Computed values

| Crystal | Symmetry | System | Method | Remark | Result | measured |
|---|---|---|---|---|---|---|
| WSn3O6 | C2/c, No. 15 | - | GGA-PBEsol | - | average volume per atom 16.4 Å³/atom | - |
| Pb5Na2Cl12 | C2/m, No. 12 | - | HSE | - | calculated band gap 3.85 eV | - |
| Lu2O2Te | Amm2, No. 38 | - | GGA-PBEsol | - | K0 92 GPa | - |
| Bi2Cu4O5 | C2 | - | r²SCAN | with most of the surface rearranged | Wulff area ratio A_{hkl}/A_total for the dominant form 24 %; Wulff shape flatness 1.07 | - |
| Ti4C3Sb2 | P-3m1 | - | r²SCAN | - | ΔHf -0.81 eV/atom | - |
| OsIrSiP7 | P1 | - | DD-r2SCANH with spin-orbit coupling | - | minimum direct energy gap less the fundamental gap with the dielectric-dependent hybrid DD-r²SCANH 0.13 eV | - |
| A15 SnZr3 | Pm-3n, No. 223 | - | r²SCAN | - | ΔHf -0.40 eV/atom | - |
| CrAlZnS4 | P4122, No. 91 | - | r²SCAN | - | K0 95 GPa | - |
| La3PbSb4Se4S8 | P1, No. 1 | - | r2SCAN+rVV10 | - | crystal density 5.46 g cm⁻³; energy above the convex hull of competing phases 72 meV atom⁻¹; E_coh 4.23 eV/atom; DOS at the Fermi level 0.23 per eV per atom | - |
| antimony telluride (Sb2Te3) | Pnma, No. 62 | - | r2SCAN+rVV10 | - | crystal density 6.18 g cm⁻³; E_coh 2.72 eV/atom | Sb2Te3 (R-3m): cohesive energy 2.53 eV per atom (heats of formation); Sb2Te3 (tetradymite, R-3m): density 6.44 g/cm³ |
| AcI3 | P63/m | (21-30) surface | r2SCAN+rVV10 | - | surface energy σ 0.20 J/m2 | - |
| Al5GaO9 | Cc, No. 9 | - | r²SCAN | - | magnetic moment 0.00 Bohr magnetons per atom | - |
| (111)-oriented C15 Os2La surface | Fd-3m, No. 227 | - | r2SCAN+rVV10 | - | workfunction 2.51 eV | - |
| CdPt2Fe | I4/mmm, No. 139 | - | r²SCAN | - | average volume per atom 15.5 Å³/atom | - |
| A15 Mo3Sn | Pm-3n | (100) surface, slab: large | RPBE | - | RPBE-calculated hydrogen adsorption energy ΔE_H* -0.73 eV; RPBE-calculated nitrogen adsorption energy ΔE_N* -1.19 eV; difference in energy of adsorption (H minus N) at the GGA-RPBE level 0.45 eV | - |
| MgCs4Se3 | P-1, No. 2 | - | r2SCAN+rVV10 | - | calculated band gap 2.63 eV | - |
| V7Te10 | C2/m | ion: H, by: interstitial, directions: 1 | r2SCAN+rVV10 (on a learned potential's structures, which DFT didn't relax again where its forces were small, with any size correction from that potential's own relaxations) | - | interstitial H migration barrier along the lowest-energy path 0.02 eV | - |
| Au2InBi2 | P63/mmc | (10-14) surface | r2SCAN+rVV10 | - | workfunction 4.29 eV | - |
| corundum-type Ta2Mg4O9 | - | wavelength: 653 | HSE06 with independent particles, at 653 nm | - | n at 653 nm (HSE06, for ħω < direct Eg) 1.89; Δn at 653 nm (HSE06 bands, for hν < direct Eg) 0.054 | - |
| (102)-oriented BeHgSe2 surface | I-42d, No. 122 | - | r²SCAN | - | valence band maximum below the vacuum level 5.93 eV | - |
| LiInHfZrS6 | C2 | (10-1) surface | r2SCAN+rVV10 | - | surface energy σ 0.60 J/m2 | - |
| Bi2ZrSc | R-3m, No. 166 | - | r2SCAN+rVV10 | - | K0 77 GPa | - |
| manganese mononitride (MnN) | P4/mmm, No. 123 | (110) facet | r²SCAN | on the first side of (110), O next to Mn, H to N | adsorption energy ΔE_ads of H2O dissociated into neighboring fragments, calculated with r2SCAN -0.25 eV | - |
| InMn2SbO6 | P-1, No. 2 | - | r2SCAN+U | - | magnetic energy difference ΔE = E_other − EFM (lowest-energy other order) -13 meV per magnetic atom | - |